Computed values

HSE06 run on Mg4Te3Se (space group Pm-3m) finished: median optical transition energy E_med = 5.464 eV, excess enthalpy over a mechanical mixture of Fm-3m MgSe and Fm-3m MgTe = 40.05 meV atom⁻¹
HSE06 run on NaHS (space group Pmc21) finished: median optical transition energy E_med = 8.719 eV
r2SCAN+D3(BJ) run on Ta4SeS11 (space group Pm) finished: median optical transition energy E_med = 3.286 eV
PBEsol run on Ba3SiS3O2 (space group Cmm2) finished: median optical transition energy E_med = 6.433 eV